Calculated properties

Sr2SiO4 in Fddd, (001) surface, 16.1 Å film by HISS -> computed smallest direct gap 5.860 eV
ordered In0.6Al0.4P0.6Sb0.4(010) surface in Cm, No. 8, 8.4 Å slab by DFT-HSE06 -> computed smallest direct gap 1.923 eV
Pd2SeS3 in Pc, sheet, 2 layers by DFT-r2SCAN -> computed smallest direct gap 1.090 eV
Ba2HgPSb(100) surface in P2_1/m, No. 11, 7.6 Å slab by DFT-HSE06 -> computed smallest direct gap 1.033 eV